{"formula": "Mg₃NiCu₂", "sg": "#65", "xc": "r2SCAN", "interband ε2 (0.5 eV)": 69, "interband ε2 (0.75 eV)": 35, "interband ε2 (1 eV)": 15, "interband ε2 (1.25 eV)": 12, "interband ε2 (1.5 eV)": 14, "interband ε2 (2 eV)": 20}
{"formula": "Sc₂RuAu", "sg": "#123", "xc": "r2SCAN", "interband ε2 (0.5 eV)": 35, "interband ε2 (0.75 eV)": 18, "interband ε2 (1 eV)": 20, "interband ε2 (1.25 eV)": 21, "interband ε2 (1.5 eV)": 17, "interband ε2 (2 eV)": 13}
{"formula": "Ca₅Ag₂Sn", "sg": "#140", "xc": "r2SCAN", "interband ε2 (0.5 eV)": 94, "interband ε2 (0.75 eV)": 49, "interband ε2 (1 eV)": 21, "interband ε2 (1.25 eV)": 14, "interband ε2 (1.5 eV)": 15, "interband ε2 (2 eV)": 13}
{"formula": "Y3Al3Si2", "sg": "Cmcm", "xc": "r2SCAN", "interband ε2 (0.5 eV)": 39, "interband ε2 (0.75 eV)": 33, "interband ε2 (1 eV)": 28, "interband ε2 (1.25 eV)": 22, "interband ε2 (1.5 eV)": 21, "interband ε2 (2 eV)": 22}
{"formula": "Pd₅Pt₄", "sg": "#139", "xc": "r2SCAN", "interband ε2 (3 eV)": 9.0, "interband ε2 (5 eV)": 4.6}
{"formula": "Ca₃Ni₆PdB₂", "sg": "#166", "xc": "r2SCAN", "interband ε2 (0.5 eV)": 60, "interband ε2 (0.75 eV)": 65, "interband ε2 (1 eV)": 46, "interband ε2 (1.25 eV)": 33, "interband ε2 (1.5 eV)": 23, "interband ε2 (2 eV)": 15}
{"formula": "TiRh₅Al₄", "sg": "#123", "xc": "r2SCAN", "interband ε2 (3 eV)": 14, "interband ε2 (5 eV)": 6.6}
{"formula": "La2Pd6Si", "sg": "R-3m", "xc": "r2SCAN", "interband ε2 (3 eV)": 14, "interband ε2 (5 eV)": 9.3}